First-principles data

- SiC (F-43m, cubic), aluminum on the silicon sublattice at the C-core 90° Shockley partial dislocation, Burgers vector 1/6⟨112⟩, line along ⟨110⟩, glide plane (111), core structure: glide set, with the double-period reconstruction, one defect per 12.3 Å of line: r2SCAN d_min(Al–X) in bulk, X = any neighboring atom, charge state -1 1.97 Å, Lowdin charge of Al, bulk defect in charge state -1 0.82 e